Simulation summary

formula, system, theory, remark, energy of the heaped or upright form less the flat-lying form [eV]
"a 5-atom Ta cluster on bare cubic TaN(100), distorted", unreacted with the surface, RPBE, "the same calculation in r2SCAN+rVV10 missed its lab check; rests on an intact structure that is metastable against reacting with the surface; a soft, vacancy-free slab, unlike the real crystal", -0.08
Cu_4 on hydroxylated α-Al2O3(0001) (15.3 bridging OH nm⁻²), unreacted with the surface, HSE06+D3(BJ)//r²SCAN+rVV10, the same calculation in r2SCAN+rVV10 missed its lab check; the flat form isn't level, -0.83
supported Rh_6 cluster on 1L SnS2 (1T polytype), unreacted with the surface, HSE06+D3(BJ)//r²SCAN+rVV10, "the same calculation in r2SCAN+rVV10 missed its lab check; a larger cell may hold a lower, longer shape; rests on an intact structure that is metastable against reacting with the surface; the flat form isn't level", -0.47
Al_4/β-Si3N4(0001) (bare surface), unreacted with the surface, r²SCAN+rVV10, "this method missed its lab check; the surface is metastable, as it has a lower form", 0.56
Ag_2 cluster on monolayer MoS2, unreacted with the surface, r²SCAN+rVV10, this method missed its lab check, 0.13
"Ru_3 on NH-terminated TiN(111), NH filling every site of the next N layer", unreacted with the surface, RPBE, the same calculation in r2SCAN+rVV10 missed its lab check; rests on an intact structure that is metastable against reacting with the surface; its magnetic state differs between methods; an idealized termination; the flat form isn't level, -1.15
tungsten cluster (n = 6) on a bare GaN(10-10) substrate, unreacted with the surface, r²SCAN+rVV10, "this method missed its lab check; a larger cell may hold a lower, longer shape; the flat form isn't level", 0.27
Zn4 cluster on H-terminated Si(111) (one H per top Si atom), unreacted with the surface, rev-vdW-DF2, the same calculation in r2SCAN+rVV10 missed its lab check, -0.18
Mn_3 cluster on monolayer WSe2, unreacted with the surface, r²SCAN+rVV10, "this method missed its lab check; the heaped form may be barely stable, or a saddle", 0.21
supported Fe_2 cluster on a graphene sheet, unreacted with the surface, r²SCAN+rVV10, this method missed its lab check, -0.04
4-atom Rh nanocluster on the (101) face of α-cristobalite SiO2 carrying 2.4 Me3SiO groups/nm² and 2.4 OH groups/nm², unreacted with the surface, HSE06+D3(BJ)//r²SCAN+rVV10, the same calculation in r2SCAN+rVV10 missed its lab check; may include a change of the surface itself; an atom lies within the surface; rests on an intact structure that is metastable against reacting with the surface; the flat form isn't level, -0.91
Al_4 supported on bare W2N(001) with the tetragonal β-Mo2N structure, unreacted with the surface, RPBE, "the same calculation in r2SCAN+rVV10 missed its lab check; the surface is metastable, as it has a lower form", 1.07
6-atom Ir cluster on the Rh(111) surface, unreacted with the surface, r²SCAN+rVV10, "this method missed its lab check; a larger cell may hold a lower, longer shape; the program warned about an electronic state; the slab's magnetism may be an artefact", 1.00
a 4-atom Al cluster on bare ZrN(100), unreacted with the surface, PBEsol, the same calculation in r2SCAN+rVV10 missed its lab check, 1.04
3-atom Rh cluster on the Ag(111) surface, unreacted with the surface, PBEsol, the same calculation in r2SCAN+rVV10 missed its lab check, 1.72
a 6-atom Mo cluster on monolayer MoSe2, unreacted with the surface, r²SCAN+rVV10, this method missed its lab check; rests on an intact structure that is metastable against reacting with the surface, -2.12
a 3-atom Pt cluster on bare wurtzite ZnO(10-10), unreacted with the surface, PBEsol, the same calculation in r2SCAN+rVV10 missed its lab check; rests on an intact structure that is metastable against reacting with the surface; the flat form isn't level, 0.62
Pt_3/m-HfO2(-111) (clean surface), unreacted with the surface, r²SCAN+rVV10, this method missed its lab check, -0.43
"6-atom Al cluster on Ru(0001), with a full layer of H in fcc hollows", unreacted with the surface, r²SCAN+rVV10, "this method missed its lab check; a larger cell may hold a lower, longer shape; rests on an intact structure that is metastable against reacting with the surface", 0.44
a 3-atom Mo cluster on bare rutile TiO2(110), unreacted with the surface, PBEsol, the same calculation in r2SCAN+rVV10 missed its lab check; depends on the slab's thickness, -0.01
cobalt cluster (n = 4) on a bare TiC(100) substrate, unreacted with the surface, r²SCAN+rVV10, this method missed its lab check; rests on an intact structure that is metastable against reacting with the surface, 0.96
titanium cluster (n = 6) on a bare MgO(100) substrate, unreacted with the surface, HSE06+D3(BJ)//r²SCAN+rVV10, the same calculation in r2SCAN+rVV10 missed its lab check, -0.60
Al_4 on 2D hexagonal BN (monolayer), unreacted with the surface, PBEsol, the same calculation in r2SCAN+rVV10 missed its lab check, -0.25
4-atom Sb cluster on the Mo(110) surface, unreacted with the surface, RPBE, the same calculation in r2SCAN+rVV10 missed its lab check; a much lower form may have been missed, 3.90
"a 2-atom Pt cluster on bare WC(0001), ending in W", unreacted with the surface, RPBE, the same calculation in r2SCAN+rVV10 missed its lab check, 3.37
a 3-atom Pt cluster on Pt(111), unreacted with the surface, r²SCAN+rVV10, this method missed its lab check; the program warned about an electronic state, 1.31
5-atom Al cluster on the Co(0001) surface, unreacted with the surface, RPBE, "the same calculation in r2SCAN+rVV10 missed its lab check; a larger cell may hold a lower, longer shape", 0.69
4-atom Ag cluster on the Ta(110) surface, unreacted with the surface, r²SCAN+rVV10, this method missed its lab check, 1.36
iridium cluster (n = 5) on a bare IrO2(110) substrate, unreacted with the surface, PBEsol, the same calculation in r2SCAN+rVV10 missed its lab check; the thin slab distorts, -1.18
a 2-atom Mo cluster on monolayer MoTe2, unreacted with the surface, rev-vdW-DF2, the same calculation in r2SCAN+rVV10 missed its lab check; rests on an intact structure that is metastable against reacting with the surface, 0.26
Rh_6 cluster on monolayer WS2, unreacted with the surface, HSE06+D3(BJ)//r²SCAN+rVV10, the same calculation in r2SCAN+rVV10 missed its lab check; the flat form isn't level, -0.50
a 3-atom Cu cluster on bare bixbyite In2O3(111), unreacted with the surface, PBEsol, the same calculation in r2SCAN+rVV10 missed its lab check, 0.23